| crystal | space group | system | method | remark | surface energy per unit area [J m-2] | measured |
|---|---|---|---|---|---|---|
| rhombohedral Cd2Hg2ZnTe5 (cadmium mercury zinc telluride) | R3m | (11-20) surface, slab thickness = 9.3 Å | PET-OMAD-S (machine-learned potential) | - | 0.20 | - |
| trigonal ordered In0.5Al0.5Sb(11-20) surface | P3m1 | slab thickness = 6.7 Å | rSCAN | doubtful: it includes the strain energy of another functional's geometry | 0.48 | - |
| ZrTiO4 | P21 | (001) surface, 15.4 Å film | PBE | - | 2.09 | - |
| rhombohedral ordered AlP0.75Sb0.25(11-20) surface | R3m | slab thickness = 8.0 Å | PBEsol | - | 0.75 | - |
| AlInN2 | R-3m | (11-20) surface, 4.6 Å film | LDA | - | 2.37 | - |
| Ta3MoCo2 | Fmm2 | (110) surface, 4.2 Å film | SevenNet-l3i5 (machine-learned potential) | - | 2.12 | - |
| orthorhombic ordered CdSe0.5Te0.5(1 0 0) surface | Pmn2_1 | slab thickness = 4.4 Å | PBEsol | - | 0.23 | - |
| tetragonal CaPd2P2 (calcium palladium phosphide) | I4/mmm | (1 0 0) surface, slab thickness = 6.2 Å | PBE | doubtful: it includes the strain energy of another functional's geometry | 1.02 | - |
| quartz (SiO2) | P3_121 | (0001) surface, slab thickness = 9.2 Å | PBEsol+D3(BJ) | doubtful: it includes the strain energy of another functional's geometry | 2.44 | SiO2 (quartz, P3121): mean surface energy = 0.78 J/m² (powder) |
| rhombohedral intermetallic CdPb(11-20) surface | R-3m | slab thickness = 8.5 Å | MACE-MPA-0 (machine-learned potential) | - | 0.33 | - |
| Ge3C | R3m | (11-20) surface, 7.2 Å film | r²SCAN | doubtful: it includes the strain energy of another functional's geometry | 0.75 | - |
| orthorhombic intermetallic Ni3AgZn4(0 1 0) surface | Cmmm | slab thickness = 6.0 Å | LDA | doubtful: it includes the strain energy of another functional's geometry | 2.18 | - |
| wurtzite BP | P63mc | (11-20) surface, 7.9 Å film | PBE+D3(BJ) | doubtful: it includes the strain energy of another functional's geometry | 2.13 | - |
| β-MoB(0 0 1) surface | Cmcm | slab thickness = 4.6 Å | PBEsol | - | 3.81 | - |
| trigonal intermetallic AuAg2(0001) surface | P-3m1 | slab thickness = 21.7 Å | PBE | - | 0.81 | - |
| orthorhombic intermetallic NbV(1 0 0) surface | Cmmm | slab thickness = 9.6 Å | PBE | - | 2.25 | - |